Calculated properties

* the reaction acac* + H2O* → Hacac* + OH* on Mo(111), Hacac: acetylacetone (enol), acac: acetylacetonate: r2SCAN+rVV10//rev-vdW-DF2 (remark: not checked against measurements) ΔEr (each adsorbed species calculated separately) -0.03 eV
* transformation of H2O plus GeHF(SiH3)2 into GeHF(OH)(SiH3) plus SiH4 under aqueous conditions, non-ionized species at 1 mol·L⁻¹ in pure water, solvent not modeled explicitly: ωB97M-V/SMD//B3LYP-D4 (remark: checked against only a few measurements) Gibbs free energy of reaction at 25 °C -34.5 kJ/mol, electronic reaction energy ΔE -16.6 kJ/mol
* In-Ga-Zn oxide (amorphous, 2:1:1 metal atomic ratio), O atom (bonded to 3 In and 1 Ga at 1.89 to 2.61 Å), defect-free, melt-quenched sample 2: LAK on r2SCAN geometries (remark: such values missed their lab check; a learned potential made the glass; the sign means little, as η is near 1) oxygen-17 quadrupolar coupling C_Q -2.57 MHz
* low-density a-InGaZnO4 model with ρ = 4.75 g·cm⁻³, Zn atom (bonded to 4 O; 2.41 Å from the defect) at interstitial H (charge +1; as a hydroxyl; nearest metals Zn at 2.4 Å, In at 2.5 Å, Zn at 2.8 Å, Zn at 2.9 Å and Ga at 3.2 Å): DFT-r2SCAN (remark: not checked against measurements; a learned potential made the glass; includes a lasting rearrangement of the glass; without the cell's charged background, about 0.2 eV higher per unit of positive charge; with the core hole its sign may differ) Zn 1s binding energy shift in the initial-state approximation, relative to the Zn mean in the pristine film 0.42 eV, ΔEB(Zn 1s, initial state) with respect to the same site in the defect-free cell 0.21 eV
* the aqueous half-reaction [Ru(C6H5N3)(H2O)5]³⁺ + e⁻ ⇌ [Ru(C6H5N3)(H2O)5]²⁺, ligand, in any protonation state: benzotriazole: ωB97M-V/C-PCM//B3LYP-D4 with no outer waters and a literature proton hydration energy (remark: the same calculation in ωB97M-V/SMD missed its lab check) E°_red (vs. SHE) 1.65 V
* a free-standing (10-10) film of 3 cation layers cut from hexagonal (P-3m1) La2O3, indexed on a 3.9 × 3.9 × 6.1 Å cell, bare: PBEsol on r2SCAN+rVV10 geometries (remark: not checked against measurements) surface energy (mean of both faces) 1.4 J m-2, energy relative to the bulk hexagonal (P-3m1) phase 696.7 meV per cation, absolute value of the vacuum-level discontinuity across the film 0.01 eV
* Ge, substitutional bismuth atom, at the measured lattice, charge +1, atom: Ge with 3 Ge at 2.44 Å and 1 Bi at 2.68 Å, 2.7 Å from the defect: r2SCAN ΔSCF (remark: such values missed their lab check; one k-point can split like atoms by about 0.3 eV) Ge 2p core-level shift relative to the perfect crystal 0.35 eV, Ge 2p BE shift due to initial-state effects, relative to the perfect lattice 0.40 eV, final-state contribution to the Ge 2p core-level shift relative to the perfect crystal -0.05 eV
* β-SiC, iridium substituting for carbon, in the q = +1 charge state: DFT-PBEsol (remark: from a small supercell, whose images affect the defect strongly) iridium–silicon distance for the 4 closest silicon neighbors 2.19 angstrom, spring constant along the Ir–Si axis for each of the 4 nearest Si atoms 19.4 eV/Å²